With transition-state theory on optB88-vdW//r2SCAN+rVV10, we obtain for the reaction [C8H17S]* + MoCl5 → Cl* + [C8H17S]MoCl4* at a full inhibitor layer of 1-octanethiol (bound by OctSH → C8H17S* + ½ H2; 5.9 per nm²) on bare Mo(110) (1.54 nm² cell, gas at 10 Pa) (remark: not checked against measurements; from a constrained structure, not a true saddle; its electronic state is in doubt; the adsorbed precursor is ionized, so this holds only at about one per cell; the top may be a constrained point on the way into the layer; with estimated vibrations) a log10 of net reaction events per site per second at 250 °C, disregarding competing reactions of -22.3, a log10 of net reaction events per site per second at 400 °C, disregarding competing reactions of -17.5 and a log10 of net reaction events per site per second at 550 °C, disregarding competing reactions of -14.4. Calculations on the reaction O-H* + Ru(EtCp)2 → O-Ru(EtCp)* + EtCpH (Ru(EtCp)2 = bis(ethylcyclopentadienyl)ruthenium) at a full inhibitor layer of (dimethylamino)trimethylsilane (bound by SiMe3(NMe2) + H* → SiC3H9* + C2H7N; 2.8 per nm²) on a-SiO2 slab with 4.1 surface OH per nm² (surface cell area 1.45 nm², p = 10 Pa) with transition-state theory on r2SCAN+rVV10 (remark: not checked against measurements; a higher saddle may lie on the way; an unconfirmed saddle; one patch of a glass that a learned potential made; the slab has a lower form; with estimated vibrations) yield a log10 of net reaction events per site per second at 150 °C, disregarding competing reactions of -45.6, a log10 of net reaction events per site per second at 250 °C, disregarding competing reactions of -37.6 and a log10 of net reaction events per site per second at 350 °C, disregarding competing reactions of -32.0. With transition-state theory on r2SCAN+rVV10, we obtain for the reaction [C2H2N3]H* + Ru(EtCp)2 → [C2H2N3]Ru(EtCp)* + EtCpH (Ru(EtCp)2 = bis(ethylcyclopentadienyl)ruthenium) at a full inhibitor layer of 1,2,4-triazole (bound by triazole → C2H3N3*; 3.8 per nm²), less one molecule per cell, on bare Ru(0001) surface (surface cell area 1.57 nm², p = 10 Pa) (remark: not checked against measurements; an unconfirmed saddle; the separated products may be too high; with estimated vibrations) a log10 of net reaction events per site per second at 150 °C, disregarding competing reactions of -15.5, a log10 of net reaction events per site per second at 250 °C, disregarding competing reactions of -12.8 and a log10 of net reaction events per site per second at 350 °C, disregarding competing reactions of -11.0. With transition-state theory on rev-vdW-DF2//r2SCAN+rVV10, we obtain for the reaction C2H3O2* → CH3* + CO2 at a full inhibitor layer of acetic acid (bound by AcOH → C2H3O2* + ½ H2; 7.4 per nm²) on bare W(110) (1.48 nm² cell) (remark: r2SCAN+rVV10 missed its lab check on layers' densities and losses; a higher saddle may lie on the way; faster ways of decomposing weren't searched; the loss may only thin the layer; with estimated vibrations) a log10 of net reaction events per site per second at 150 °C, disregarding competing reactions of -24.5, a log10 of net reaction events per site per second at 250 °C, disregarding competing reactions of -17.3, a log10 of net reaction events per site per second at 350 °C, disregarding competing reactions of -12.4 and a log10 of net reaction events per site per second at 450 °C, disregarding competing reactions of -8.8.